DFT results

Compound  Symmetry  Case  Theory  Remark  Result
ordered Hf0.5Zr0.5O2  Pc  defect pair of a native oxygen interstitial and a native oxygen interstitial, polar orthorhombic phase, Hf and Zr in alternate (001) planes, charge +1, spin 1/2, about C1 symmetry, nucleus: O with 1 O at 1.32 Å, 1 Zr at 2.18 Å and 1 Hf at 2.19 Å, part of the defect and with the most spin  DD-PBE0 on HSE06 geometries  this charge is never the stable one  isotropic ¹⁷O hyperfine constant A_iso -41.7 MHz; anisotropic ¹⁷O hyperfine coupling constant b (A∥ = a + 2b) -91.6 MHz; Voronoi atomic spin population ρ 0.504 electrons
θ-Al2O3  C2/m  vacancy of Al next to a vacancy of O, charge 0, spin 1/2, on the Al site with 4 O at a mean 1.77 Å and the O site with 3 Al at a mean 1.83 Å, about Cs symmetry, nucleus: O with 4 Al at 1.81 to 2.03 Å, 2.61 Å from the atom with the most spin, mean of 2 alike  DD-PBE0 on HSE06 geometries  -  isotropic ¹⁷O hyperfine constant A_iso -7.94 MHz; anisotropic ¹⁷O hyperfine coupling constant b (A∥ = a + 2b) -5.03 MHz; electric quadrupole interaction constant eQV_zz/h of O-17 -1.00 MHz; Voronoi atomic spin population ρ 0.026 electrons
rutile TiO2  -  gallium incorporated on the titanium sublattice, charge 0, spin 1/2, about C1 symmetry, nucleus: O with 1 Ga at 2.04 Å and 2 Ti at 2.14 Å, with the most spin  HSE06  -  isotropic ¹⁷O hyperfine constant A_iso -52.4 MHz; anisotropic ¹⁷O hyperfine coupling constant b (A∥ = a + 2b) -131 MHz; electric quadrupole interaction constant eQV_zz/h of O-17 -14.1 MHz; asymmetry parameter of the electric-field-gradient (EFG) tensor 0.13; Voronoi atomic spin population ρ 0.890 electrons; integrated s spin density inside the atomic PAW sphere 0.013 electrons
quartz (SiO2)  P3221  defect pair of phosphorus incorporated on the silicon sublattice and phosphorus incorporated on the silicon sublattice, charge +1, spin 1/2, about C1 symmetry, nucleus: O with 2 P at 1.50 to 1.93 Å, 1.93 Å from the atom with the most spin  PBEsol on HSE06 geometries  this charge is never the stable one  isotropic ¹⁷O hyperfine constant A_iso -196 MHz; anisotropic ¹⁷O hyperfine coupling constant b (A∥ = a + 2b) -23.7 MHz; electric quadrupole interaction constant eQV_zz/h of O-17 -6.28 MHz; Voronoi atomic spin population ρ 0.168 electrons
HfO2  Pca21  C on O's site, charge +1, spin 1/2, on the O site with 4 Hf at a mean 2.18 Å, about C1 symmetry, nucleus: O with 4 Hf at 2.14 to 2.22 Å, 2.78 Å from the atom with the most spin  r2SCAN on HSE06 geometries  the electron may be partly the host's own; in a test radical the isotropic part was over 25% off the all-electron value  isotropic ¹⁷O hyperfine constant A_iso -9.10 MHz; anisotropic ¹⁷O hyperfine coupling constant b (A∥ = a + 2b) -3.07 MHz
hexagonal La2O3  P-3m1  interstitial O, charge +1, spin 1/2, about Ci symmetry, nucleus: O with 4 La at 2.38 to 2.41 Å and 1 O at 2.60 Å, 2.6 Å from the atom with the most spin, mean of 2 alike  HSE06  this charge is never the stable one  isotropic ¹⁷O hyperfine constant A_iso -4.54 MHz; anisotropic ¹⁷O hyperfine coupling constant b (A∥ = a + 2b) -5.52 MHz; electric quadrupole interaction constant eQV_zz/h of O-17 -0.38 MHz; asymmetry parameter of the electric-field-gradient (EFG) tensor 0.59; Voronoi atomic spin population ρ 0.031 electrons; integrated s spin density inside the atomic PAW sphere 0.001 electrons
ZnGaInO4  P2/m  defect pair of nitrogen incorporated on the oxygen sublattice and zinc on the gallium site, Ga and Zn ordered in rows, charge +3, spin 1/2, on the O site with 1 Ga and 3 In at a mean 2.15 Å, about C1 symmetry, nucleus: O with 1 N at 1.35 Å and 3 Zn at 2.07 to 2.19 Å, 1.35 Å from the atom with the most spin  HSE06  -  isotropic ¹⁷O hyperfine constant A_iso -14.0 MHz; anisotropic ¹⁷O hyperfine coupling constant b (A∥ = a + 2b) -22.6 MHz; electric quadrupole interaction constant eQV_zz/h of O-17 -11.5 MHz; asymmetry parameter of the electric-field-gradient (EFG) tensor 0.22; Voronoi atomic spin population ρ 0.116 electrons; integrated s spin density inside the atomic PAW sphere 0.002 electrons
monoclinic Ga2O3  -  defect pair of aluminum incorporated on the gallium sublattice and a native oxygen interstitial, charge -1, spin 1/2, on the Ga site with 6 O at a mean 2.00 Å, about C1 symmetry, nucleus: O with 3 Ga at 1.87 to 1.93 Å and 1 O at 2.13 Å, 2.13 Å from the atom with the most spin  PBEsol on HSE06 geometries  this charge is never the stable one  isotropic ¹⁷O hyperfine constant A_iso -40.1 MHz; anisotropic ¹⁷O hyperfine coupling constant b (A∥ = a + 2b) -32.8 MHz; electric quadrupole interaction constant eQV_zz/h of O-17 2.40 MHz; Voronoi atomic spin population ρ 0.193 electrons
wurtzite ZnO  P63mc  Cu on Zn's site next to N on O's site, charge 0, spin 1, about C1 symmetry, nucleus: O with 3 Zn at 1.97 to 1.98 Å and 1 Cu at 1.98 Å, 1.98 Å from the atom with the most spin  DD-PBE0 on HSE06 geometries  -  isotropic ¹⁷O hyperfine constant A_iso -11.6 MHz; anisotropic ¹⁷O hyperfine coupling constant b (A∥ = a + 2b) -5.97 MHz; electric quadrupole interaction constant eQV_zz/h of O-17 -0.74 MHz; Voronoi atomic spin population ρ 0.080 electrons
bixbyite In2O3  Ia-3  nickel incorporated on the indium sublattice, charge -1, spin 1, on the In site with 6 O at a mean 2.18 Å, about S6 symmetry, nucleus: O with 4 In at 2.13 to 2.23 Å, 4.55 Å from the atom with the most spin, mean of 6 alike  HSE06  -  isotropic ¹⁷O hyperfine constant A_iso -0.48 MHz; anisotropic ¹⁷O hyperfine coupling constant b (A∥ = a + 2b) -0.20 MHz; electric quadrupole interaction constant eQV_zz/h of O-17 1.52 MHz; asymmetry parameter of the electric-field-gradient (EFG) tensor 0.60; Voronoi atomic spin population ρ 0.002 electrons; l = 1 component of the spin population in the atom's PAW sphere 0.001 electrons
monoclinic ZrO2  -  magnesium incorporated on the zirconium sublattice, charge -1, spin 1/2, about C1 symmetry, nucleus: O with 3 Zr at 2.05 to 2.20 Å, 2.71 Å from the atom with the most spin  HSE06  this charge is never the stable one  isotropic ¹⁷O hyperfine constant A_iso -10.6 MHz; anisotropic ¹⁷O hyperfine coupling constant b (A∥ = a + 2b) -8.33 MHz; Voronoi atomic spin population ρ 0.046 electrons; integrated s spin density inside the atomic PAW sphere 0.002 electrons; l = 1 component of the spin population in the atom's PAW sphere 0.043 electrons
hexagonal GeO2  -  fluorine incorporated on the oxygen sublattice, charge 0, spin 1/2, about C1 symmetry, nucleus: O with 2 Ge at 1.73 to 1.76 Å, 3.42 Å from the atom with the most spin  DD-PBE0 on HSE06 geometries  this charge is never the stable one  isotropic ¹⁷O hyperfine constant A_iso -14.8 MHz; anisotropic ¹⁷O hyperfine coupling constant b (A∥ = a + 2b) -0.91 MHz; electric quadrupole interaction constant eQV_zz/h of O-17 -7.74 MHz; Voronoi atomic spin population ρ 0.014 electrons
periclase (MgO)  -  magnesium vacancy, charge -1, spin 1/2, about C4v symmetry, nucleus: O with 6 Mg at 2.08 to 2.15 Å, 2.93 Å from the atom with the most spin, mean of 4 alike  HSE06  HSE06, which gave the structure, may spread the hole too far  isotropic ¹⁷O hyperfine constant A_iso -2.09 MHz; anisotropic ¹⁷O hyperfine coupling constant b (A∥ = a + 2b) -4.89 MHz; electric quadrupole interaction constant eQV_zz/h of O-17 -0.69 MHz; asymmetry parameter of the electric-field-gradient (EFG) tensor 0.61; Voronoi atomic spin population ρ 0.027 electrons; integrated s spin density inside the atomic PAW sphere 0.001 electrons
hafnon (HfSiO4)  -  boron incorporated on the silicon sublattice, charge +1, spin 1, about C2v symmetry, nucleus: O with 1 B at 1.55 Å and 2 Hf at 2.32 to 2.46 Å, with the most spin, mean of 2 alike  HSE06  a lower, rearranged state exists  isotropic ¹⁷O hyperfine constant A_iso -26.1 MHz; anisotropic ¹⁷O hyperfine coupling constant b (A∥ = a + 2b) -63.9 MHz; electric quadrupole interaction constant eQV_zz/h of O-17 -13.2 MHz; asymmetry parameter of the electric-field-gradient (EFG) tensor 0.56; Voronoi atomic spin population ρ 0.846 electrons; integrated s spin density inside the atomic PAW sphere 0.013 electrons